Computed values

Formula & System & Functional & Remark & Result \\
\hline
a-Al2SiO5 & reaction Si-O + H2 → Si-H + H-O of one molecule with one Si-O bond, for one 1.57 Å Si–O bond chosen for a low-energy transition state, attacked Si bonded to 4 O, leaving O bonded to 1 Si and 1 Al with a bond angle of 121° & r2SCAN+rVV10 & this method missed its lab check on reaction energies; a learned potential made the glass; the search is unsure in glasses with a metal; the attacked bond doesn't fully break & reaction energy (from the free gas and the empty glass, negative if favourable) 0.95 eV \\
Cl/NH-terminated β-Si3N4(0001) (6.0 Cl/nm², 6.0 NH/nm²) & etch step (*N)2(*NH)SiCl + HF(g) + H2O(g) → (*N)2SiClF + *NH2 + H2O(g) (HF breaking the Si-N back bond (to *NH), with H2O as the proton's relay), 1.50 nm² slab model & r2SCAN+rVV10 & not checked against measurements; the path runs on past a lower adduct & reaction energy (from the separated reactants to the separated products) 1.30 eV; reaction energy (from the separated reactants to the adsorbed products, before desorption) 1.05 eV; desorption energy of the gaseous product 0.24 eV \\
the reaction cyclo[CCH(O)CH2CH2CCHCH2CH2]* → cyclo[CCCH2CH2CCH(O)CH2CH2]* + H* on Ir(100) & - & optB88-vdW//rev-vdW-DF2 & not checked against measurements & reaction energy (each species adsorbed separately) -0.42 eV \\
decomposition of CH3CH(CH2)NC(CH2)NCH(CH3)CH3* into CH3CH(CH3)NC(CH2)NCH(CH2)CH2* and H* over Ni/Si-terminated NiSi(010) (lattice constants ordered b < a < c) & - & optB88-vdW//rev-vdW-DF2 & not checked against measurements; the surface itself rearranges & reaction energy (each species adsorbed separately) 0.37 eV \\
elementary step CH3C(N)NCH2O* + O* → CH3C(N)NCHO* + OH* on Cu(111) & - & RPBE//rev-vdW-DF2 & not checked against measurements & reaction energy (each species adsorbed separately) -1.10 eV \\
amorphous HfAl2O5 & reaction Hf-O + H2 → Hf-H + H-O of one molecule with one Hf-O bond, mean over 3 typical bonds & r2SCAN on r2SCAN+rVV10 geometries & the same calculation in r2SCAN+rVV10 missed its lab check on reaction energies; a learned potential made the glass; the search is unsure in glasses with a metal; at some sites the attacked bond doesn't fully break & reaction energy (from the free gas and the empty glass, negative if favourable) 2.05 eV \\
dimerized Si0.5Ge0.5(100)-(2×1) with all dimer atoms singly capped by fluorine & etch step (*Ge)(*Si)(*SiF)GeF + F2(g) → (*Ge)(*Si)GeF2 + *SiF2 (F2 breaking the Ge-Si dimer bond), reacting Ge with initial Ge–F 1.75 Å, Ge–Si 2.40 and 2.47 Å and Ge–Ge 2.44 Å, 2.47 Å bond cleaved, 1.22 nm² supercell & RPBE//r2SCAN+rVV10 & not checked against measurements; one random arrangement of the alloy & reaction energy (from the separated reactants to the product) -6.58 eV \\
a-SiCN:H with 21 at.% H (modeled as Si46N32C26H28) & reaction Si-H + HBr → Si-Br + H2 of one molecule with one Si-H bond, site-averaged over 3 representative bonds & r2SCAN+rVV10 & this method missed its lab check on reaction energies; the glass is a bond-switching model; this glass's gap and easiest reactions may be those of defects; many such bonds gave no path & reaction energy (from the free gas and the empty glass, with the by-product removed to the gas, negative if favourable) -0.68 eV \\
Al(CH3)3* → Al(CH3)2* + CH3* on Cp-precovered (3.0 nm⁻²) Al/Sc-terminated Al3Sc(111) & lateral cell area: 2.03 nm² & r2SCAN+rVV10//rev-vdW-DF2 & this method puts whole depositions too far uphill; the surface itself rearranges; may include a further rebuilding of the surface & reaction energy (each species adsorbed separately) -0.48 eV \\
reaction Hf(cyclo[CCHCHCHCH])(CH3)2(Cp)* → Hf(CH3)2(Cp)* + cyclo[CCHCHCHCH]* on Hf/N-terminated HfN(100) & - & optB88-vdW//rev-vdW-DF2 & this method puts whole depositions too far uphill & reaction energy (each species adsorbed separately) 0.35 eV \\
step CH2NH2* → CH2* + NH2* on the θ phase of CuAl2, (101) facet, Al/Cu-terminated & - & r2SCAN+rVV10//rev-vdW-DF2 & not checked against measurements & reaction energy (each species adsorbed separately) -0.61 eV \\
elementary step CHCHCCHCCH* + O* → CHCCHCCHC* + OH* on Rh(100) & - & RPBE//rev-vdW-DF2 & not checked against measurements & reaction energy (each species adsorbed separately) -0.09 eV \\
diamond(111) fully capped with H (one H per top C, 1.0 ML) & etch step (*C)3CH + NF2(g) → (*C)3C• + NHF2(g) (NF2• taking H), 0.88 nm² slab model & rev-vdW-DF2//r2SCAN+rVV10 & not checked against measurements & reaction energy (from the separated reactants to the separated products) 1.12 eV; reaction energy (from the separated reactants to the adsorbed products, before desorption) 0.66 eV; desorption energy of the gaseous product 0.46 eV \\
HCOOH* → COOH* + H* on Ru(0001) precovered with 0.6 cymene nm⁻² & 1.59 nm² cell, cymene: p-cymene & RPBE//rev-vdW-DF2 & not checked against measurements & reaction energy (each species adsorbed separately) -0.65 eV \\
the reaction SiH3Cl* → SiH3* + Cl* on Si-terminated NbSi2(10-12) precovered with 7.8 CH3O per nm² & 1.53 nm² cell & rev-vdW-DF2 & not checked against measurements; the surface itself rearranges; an adsorbed state may be short-lived; it may split as it lands; the layer rearranges into a higher form than its reference, and a lower one may exist & reaction energy (each species adsorbed separately) 0.37 eV \\
CH3N(CH2)CH2* → CH2N(CH2)CH2* + H* step on a η2-CuAl(001) slab with Al/Cu termination, Miller indices referred to axes b < c < a & - & optB88-vdW//rev-vdW-DF2 & not checked against measurements & reaction energy (each species adsorbed separately) 0.68 eV \\
the reaction CH3OH* → CH3* + OH* on Mo(321) precovered with 7.2 Cl per nm² & 1.11 nm² cell & rev-vdW-DF2 & not checked against measurements & reaction energy (each species adsorbed separately) -1.50 eV \\
elementary step SiCl2I2* → SiCl2I* + I* at the Co/Si-terminated (110) surface of CoSi2 & - & optB88-vdW//rev-vdW-DF2 & not checked against measurements & reaction energy (each species adsorbed separately) -1.40 eV \\
splitting of CHC(O)CCHCHC* into co-products CCHCHCCO* and CH* on the (111) face of platinum & - & RPBE//rev-vdW-DF2 & not checked against measurements & reaction energy (each species adsorbed separately) -0.67 eV \\
CH2OH* → HCHO* + H* on the Al-terminated D0₂₃ ZrAl3(110) surface & - & RPBE//rev-vdW-DF2 & not checked against measurements & reaction energy (each species adsorbed separately) -0.32 eV \\
a-ZnSnO3 & reaction Sn-O + NH3 → Sn-NH2 + H-O of one molecule with one Sn-O bond, one representative scissile bond (2.03 Å), attacked Sn centre bound to 6 O, leaving-group O bound to 1 Zn and 2 Sn at 106° and 128° to the scissile bond & r2SCAN on r2SCAN+rVV10 geometries & the same calculation in r2SCAN+rVV10 missed its lab check on reaction energies; a learned potential made the glass; other bonds change too; the search is unsure in glasses with a metal; the energy may include a settling of the glass & reaction energy (from the free gas and the empty glass, negative if favourable) 2.41 eV \\
reaction AlH(CH3)2* → AlH(CH3)* + CH3* on Al-terminated γ-TiAl(110) precovered with 17.5 F per nm² & lateral cell area: 1.37 nm² & RPBE//rev-vdW-DF2 & this method puts whole depositions too far uphill; the surface itself rearranges; an adsorbed state may be short-lived; it may split as it lands; the layer rearranges into a lower form than its reference; the layer has a lower arrangement that the search missed; the search may have missed a lower arrangement of the layer; may include a further rebuilding of the surface & reaction energy (each species adsorbed separately) -0.45 eV \\
the reaction MoF5* + SiI3* → MoF4* + SiFI3* on Si-terminated Mo5Si3(110) & - & rev-vdW-DF2 & this method puts whole depositions too far uphill & reaction energy (each species adsorbed separately) 1.01 eV \\
amorphous SiO2 with 4.1 OH groups per square nanometer & reaction O-H* + O-Cu(hfac)* → (O)2Cu* + Hhfac (later ligand exchange; following O-H* + Cu(hfac)2 → O-Cu(hfac)* + Hhfac; the grafted Cu is bonded to one O and one OH of the surface), lateral cell area of 1.45 nm² & RPBE//r2SCAN+rVV10 & not checked against measurements; may be largely strain; one patch of a glass that a learned potential made & reaction energy (to the separated products) 1.02 eV; reaction energy (to the adsorbed products, before desorption) 1.53 eV; desorption energy of the gaseous product -0.51 eV \\